crystal & case & theory & remark & result \\
\hline
amorphous In-Ga-Zn-O (In:Ga:Zn = 5:1:3) & O atom (bonded to 2 In and 2 Zn; to 3 In and 1 Zn without the defect; 3.35 Å from the defect) at an O vacancy with one H 3.7 Å away (charge +1; as H on metal; the missing O was bonded to 3 In and 1 Zn; the metals nearest to the vacant site are Zn at 1.6 Å, In at 2.1 Å, In at 2.6 Å, Zn at 3.0 Å and In at 3.0 Å) & HSE06 on r²SCAN geometries & such values missed their lab check; a learned potential made the glass & ¹⁷O quadrupole coupling C_Q (eQV_zz/h) 5.00 MHz \\
amorphous In-Zn oxide (In:Zn = 1:1) & O atom (bonded to 2 In and 2 Zn; 3.93 Å from the defect) at an O vacancy with one H 2.0 Å away (charge -1; as H on metal; the missing O was bonded to 3 In and 1 Zn; the metals nearest to the vacant site are Zn at 1.5 Å, In at 2.0 Å, In at 2.3 Å, In at 2.8 Å and In at 3.0 Å) & HSE06 on r²SCAN geometries & such values missed their lab check; a learned potential made the glass; it may ionize in a larger cell; metals trap two of the electrons, and in HSE06 such forms are almost never as stable as charge +1 & ¹⁷O quadrupole coupling C_Q (eQV_zz/h) 2.85 MHz \\
amorphous In-Zn oxide (In:Zn = 1:5) & O atom (bonded to 4 Zn at 1.88 to 2.09 Å), defect-free, quenched sample 4 & HSE06 on r²SCAN geometries & such values missed their lab check; a learned potential made the glass & ¹⁷O quadrupole coupling C_Q (eQV_zz/h) 3.19 MHz \\
amorphous In-Ga-Zn oxide (In:Ga:Zn = 1:3:2) & O atom (bonded to 3 Ga at 1.84 to 1.96 Å), defect-free, quenched sample 8 & DFT-r2SCAN & such values missed their lab check; a learned potential made the glass & ¹⁷O quadrupole coupling C_Q (eQV_zz/h) 4.09 MHz; quadrupolar asymmetry parameter η_Q 0.64 \\
amorphous In-Ga-Zn oxide (In:Ga:Zn = 1:4:1) & O atom (bonded to 1 In and 2 Ga at 1.83 to 2.08 Å), defect-free, quenched sample 7 & DFT-r2SCAN & such values missed their lab check; a learned potential made the glass & ¹⁷O quadrupole coupling C_Q (eQV_zz/h) 5.08 MHz; quadrupolar asymmetry parameter η_Q 0.65 \\
amorphous InGaO_x (In/Ga = 1/5) & O atom (bonded to 1 In and 2 Ga; 2.89 Å from the defect) at interstitial H (charge -1; as a hydroxyl; nearest metals Ga at 2.5 Å, Ga at 2.6 Å, Ga at 2.8 Å, Ga at 3.0 Å and Ga at 3.2 Å) & HSE06 on r²SCAN geometries & such values missed their lab check; a learned potential made the glass; metals trap two of the electrons, and in HSE06 such forms are almost never as stable as charge +1; includes a lasting rearrangement of the glass & ¹⁷O quadrupole coupling C_Q (eQV_zz/h) -4.93 MHz \\
amorphous InZnO_x (In/Zn = 5/1) & O atom (bonded to 2 In and 2 Zn; 2.27 Å from the defect) at an O vacancy holding two H (charge +2; as one H on metal and a hydroxyl; the missing O was bonded to 3 In; nearest metals In at 2.0 Å, In at 2.3 Å, In at 2.7 Å, Zn at 2.8 Å and In at 3.5 Å) & HSE06 on r²SCAN geometries & such values missed their lab check; a learned potential made the glass & ¹⁷O quadrupole coupling C_Q (eQV_zz/h) -1.28 MHz \\
amorphous In-Ga-Zn oxide (In:Ga:Zn = 3:2:1) & O atom (bonded to 3 In and 1 Ga; 2.82 Å from the defect) at interstitial H (charge -1; as H on metal; nearest metals Ga at 1.5 Å, In at 2.3 Å, Ga at 3.4 Å, Ga at 3.7 Å and Zn at 3.8 Å) & HSE06 on r²SCAN geometries & such values missed their lab check; a learned potential made the glass; usually not the lowest form at this charge; includes a lasting rearrangement of the glass & ¹⁷O quadrupole coupling C_Q (eQV_zz/h) 3.64 MHz \\